DFT results

With r²SCAN-D4//ωB97X-D3(BJ), we obtain for gaseous HfH2F (name: fluorodihydridohafnium) (remark: not checked against measurements) a VDE (anion) of 0.77 eV. Calculations on aminated monoclinic HfO2(001), with 3.8 bridging NH2 and 3.8 bridging OH per nm², after replacing 2.8 NH2 per nm² by F (in-plane supercell area: 1.05 nm2) with r²SCAN+rVV10 (remark: the starting surface has a lower form) yield a N$_{broken}$ (back bonds, per cell) of 0.0. Calculations on an O atom (bonded to 1 In, 1 Ga and 2 Zn; 2.78 Å from the defect) at an O vacancy holding one H (charge -1; as H on metal; the missing O was bonded to 3 Ga; nearest metals Ga at 1.4 Å, Zn at 2.0 Å, Ga at 2.3 Å, Zn at 3.0 Å and Ga at 3.2 Å) in amorphous mixed oxide of indium, gallium and zinc in the atomic proportions 1:2:1 with r2SCAN (remark: not checked against measurements; a learned potential made the glass; metals trap two of the electrons, and in HSE06 such forms are almost never as stable as charge +1; without the cell's charged background, about 0.2 eV higher per unit of positive charge; with the core hole its sign may differ) yield an O 1s binding energy shift in the initial-state approximation, relative to the O mean in the pristine film of 0.29 eV and an O 1s binding energy shift without final-state effects, relative to the same atom in the absence of the defect of 0.17 eV. With r²SCAN+rVV10, we obtain for Pb single atom on free-standing 1L h-BN with a 5-7-7-5 Stone-Wales defect (adsorbed from above) (remark: the atom heals the defect) a net atomic charge of Pb from Bader analysis of 1.14 e, a Hirshfeld spin population of Pb, N↑ − N↓ of 0.00 Bohr magnetons, a total spin magnetic moment of 0 Bohr magnetons and a d$_{min}$(Pb–N) of 2.16 Å.